Compound & Space group & System & Method & Result & experiment \\
\hline
rhombohedral cadmium metastannate & - & - & r2SCAN meta-GGA & G 49 GPa; E 134 GPa & - \\
Cs$_2$VF$_5$ & P4/mmm & - & HSE06 hybrid DFT & HSE06 birefringence at 193 nm 0.112; refractive index n at 193 nm from the HSE06 band structure 1.58 & - \\
scheelite-type europium(II) molybdate & - & - & r²SCANh & maximum magnetic moment on an individual atom 6.71 μB; net magnetization 0.96 T; FM stabilisation energy against the most favourable competing order 4 meV per magnetic atom & - \\
Ca$_4$LaTe$_5$ & I4/mmm & - & r²SCAN+rVV10 & formation energy per atom -1.9 eV atom⁻¹ & - \\
Tb$_2$MnSe$_4$ & Fd$\bar{3}$m & - & r2SCAN meta-GGA & K$_0$ 58 GPa & - \\
CaCu10Zn2 & Fmmm & (113) surface & r2SCAN meta-GGA & surface formation energy 1.4 J m⁻² & - \\
beta-Li2TiO3 & C2/c & - & GW (G0W0@r²SCAN) & theoretical energy gap 5.3 eV & - \\
SmScSi & I4/mmm & - & r²SCAN, with independent particles & extinction coefficient κ of the film at a wavelength of 365 nm 2.06; film refractive index at 365 nm 2.23 & - \\
BaNd2S4 & I-42d & - & r²SCAN+rVV10 & volume per atom 24 Å3/atom & - \\
olivine dimagnesium silicate & - & - & Boltzmann equation in r²SCAN+U & κ$_C$/(κ$_P$ + κ$_C$) at T = 300 K (r2SCAN+U phonon BTE) 5.00 %; κ$_L$,max/κ$_L$,min at 300 K from the r²SCAN+U phonon BTE 2.13; r2SCAN+U BTE phonon thermal conductivity κ$_{ph}$ in the direction of poorest heat conduction at 300 K 6.55 W/(m·K); mean phonon Γ/ω at 300 K (r2SCAN+U BTE) 1.20 %; isotropically averaged lattice contribution to the thermal conductivity at 300 K (DFT+U, r2SCAN functional) 10.9 W/(m·K) & thermal conductivity = 5.1 W/(m K) (forsterite, average value) \\
TiNi$_6$Ga & P4/mmm & wavelength: 555, thickness: 200 & DFT (PBEsol) & lowest of the three principal plasma energies 2.91 eV; plasma frequency anisotropy ω$_p$,mid/ω$_p$,max along the principal axes 1; reflectivity R(λ = 555 nm) 62 %; plasmonic FOM (−Re ε/Im ε) at 555 nm 0.30; CIE 1976 lightness (L*) 84; a* (redness/greenness) 3 & - \\
chalcopyrite copper gallium ditelluride & - & - & HSE06 hybrid DFT & minimum direct CB1–CB2 splitting near the CBM (HSE06, up to 5 eV) 0.10 eV & - \\